Simulation summary

compound & symmetry & functional & result \\
\hline
BaSrRhP (barium strontium rhodium phosphide) & Amm2, no. 38 & r²SCAN+rVV10 & Ba 5d partial density of states at the Fermi level per eV per Ba atom 0.14; Sr 4d partial density of states at the Fermi level per eV per Sr atom 0.073; Rh 4d partial density of states at the Fermi level per eV per Rh atom 0.18; P 3p partial density of states at the Fermi level per eV per P atom 0.091 \\
TaNi$_4$Pd intermetallic & F$\bar{4}$3m, no. 216 & r2SCAN & Ta 5d partial density of states at the Fermi level per eV per Ta atom 0.31; Ni 3d partial density of states at the Fermi level per eV per Ni atom 0.60; Pd 4d partial density of states at the Fermi level per eV per Pd atom 0.13 \\
YTaRu$_2$ intermetallic & Fm$\bar{3}$m, no. 225 & r2SCAN & Y 4d partial density of states at the Fermi level per eV per Y atom 0.059; Ta 5d partial density of states at the Fermi level per eV per Ta atom 0.14; Ru 4d partial density of states at the Fermi level per eV per Ru atom 0.15 \\
ZrTi$_4$Ni$_2$ intermetallic & Cmmm, no. 65 & r2SCAN & Zr 4d partial density of states at the Fermi level per eV per Zr atom 2.00; Ti 3d partial density of states at the Fermi level per eV per Ti atom 0.95; Ni 3d partial density of states at the Fermi level per eV per Ni atom 0.30 \\
Y$_6$SnP$_2$Te$_3$ & C2/m, no. 12 & r²SCAN+rVV10 & Y 4d partial density of states at the Fermi level per eV per Y atom 0.58; Sn 5s partial density of states at the Fermi level per eV per Sn atom 0.004; Sn 5p partial density of states at the Fermi level per eV per Sn atom 0.24; P 3p partial density of states at the Fermi level per eV per P atom 0.055; Te 5s partial density of states at the Fermi level per eV per Te atom 0.003; Te 5p partial density of states at the Fermi level per eV per Te atom 0.091 \\
ScTiCu$_4$Al$_2$ intermetallic & P4/mmm, no. 123 & r2SCAN & Sc 3d partial density of states at the Fermi level per eV per Sc atom 0.42; Ti 3d partial density of states at the Fermi level per eV per Ti atom 0.65; Cu 3d partial density of states at the Fermi level per eV per Cu atom 0.064; Al 3p partial density of states at the Fermi level per eV per Al atom 0.18 \\
Y8Si3AsTe4 & R-3m & r²SCAN+rVV10 & Y 4d partial density of states at the Fermi level per eV per Y atom 0.27; Si 3p partial density of states at the Fermi level per eV per Si atom 0.075; As 4s partial density of states at the Fermi level per eV per As atom 0.001; As 4p partial density of states at the Fermi level per eV per As atom 0.034; Te 5s partial density of states at the Fermi level per eV per Te atom 0.001; Te 5p partial density of states at the Fermi level per eV per Te atom 0.043 \\
Hf4SnC2P & P-6m2 & r2SCAN & Hf 5d partial density of states at the Fermi level per eV per Hf atom 0.37; Sn 5s partial density of states at the Fermi level per eV per Sn atom 0.009; Sn 5p partial density of states at the Fermi level per eV per Sn atom 0.080; C 2p partial density of states at the Fermi level per eV per C atom 0.030; P 3p partial density of states at the Fermi level per eV per P atom 0.050 \\